Simulation summary

non-crystalline In–Ga–Zn oxide with [In]:[Ga]:[Zn] = 1:4:1, O atom (bonded to 1 In, 2 Ga and 1 Zn; 3.38 Å from the defect) at interstitial H (charge +1; as a hydroxyl; nearest metals Zn at 2.4 Å, Ga at 2.5 Å, Ga at 2.5 Å, In at 2.7 Å and In at 2.8 Å) by LAK on r2SCAN geometries (remark: such values missed their lab check; a learned potential made the glass) => ¹⁷O C_Q 3.13 MHz
In at the P site of monolayer black phosphorus (free-standing) by r2SCAN+rVV10 (remark: not checked against measurements) => formation energy when neutral (from solid In and black P) 0.85 eV, neutral formation energy with μ_P from the monolayer itself and the rest from the elements 0.94 eV
β-phase ZrF<sub>4</sub>(100) with a single added ZrF<sub>4</sub> unit, reaction Zr(CF3COO)4* → Zr(CF3COO)4(g) at the added Zr atom (originally bonded to 6 F), 1.54 nm^2 surface supercell by RPBE//r2SCAN+rVV10 (remark: not checked against measurements; a state may be metastable) => desorption energy of the etching product -0.27 eV
corundum (aluminum(III) oxide), Tc<sub>Al</sub> defect, charge +3, spin 1/2, about C1 symmetry, nucleus: Tc with 6 O at 1.76 to 1.97 Å, part of the defect and with the most spin by DD-PBE0 on HSE06 geometries (remark: not checked against measurements) => eQV_zz/h for the technetium-99 nucleus -38.4 MHz
bare (110) face of Mo, one impact of a neutral 50 eV Ar atom, incident along the normal, aimed at a point 0.1 Å from the middle of the widest gap between the top atoms, trajectory axis 1.56 Å from a surface-top Mo and 1.72 Å from another surface-top Mo, slab temperature 0 K by r2SCAN+rVV10 on r2SCAN geometries (remark: not checked against measurements; a longer run might end differently; one trajectory, not a mean) => ΔE from the pre-impact slab and free projectile to the relaxed slab and everything that left it, at rest 3.06 eV
hydroxylated monoclinic-phase ZrO<sub>2</sub>(-111) at 4.5 bridging OH per nm², reaction O-H* + AlEt3 → O-AlEt2* + C2H6 (first ligand exchange), slab area 1.33 nm² per cell by r2SCAN+rVV10 (remark: not checked against measurements; includes a rearrangement of the surface) => E(pre-reaction complex) − E(surface) − E(gas-phase reactant) -2.23 eV
monoclinic HfO<sub>2</sub>, space group P21/c, with Ba on 3.12% and W on 3.12% of cation sites, relaxed lattice parameters and positions (zero stress), one Hf<sub>30</sub>BaWO<sub>64</sub> SQS, no configurational averaging by HSE06 (remark: not checked against measurements) => minimum pseudocubic lattice parameter 5.155 angstrom, pseudocubic lattice parameter b<sub>pc</sub>, with a<sub>pc</sub> ≤ b<sub>pc</sub> ≤ c<sub>pc</sub> 5.191 angstrom, longest pseudocubic lattice parameter 5.321 angstrom
gaseous [Al(NMe2)3]2, name: tris(dimethylamido)aluminium dimer by G0W0@ωB97X-D3(BJ)//ωB97X-D3(BJ) (remark: not checked against measurements) => BE of occupied level 20 (levels counted from the highest, degeneracies grouped) 15.8 eV, BE of occupied level 21 (levels counted from the highest, degeneracies grouped) 16.2 eV, BE of occupied level 22 (levels counted from the highest, degeneracies grouped) 16.7 eV, BE of occupied level 23 (levels counted from the highest, degeneracies grouped) 17.0 eV, BE of occupied level 24 (levels counted from the highest, degeneracies grouped) 19.6 eV, BE of occupied level 25 (levels counted from the highest, degeneracies grouped) 20.3 eV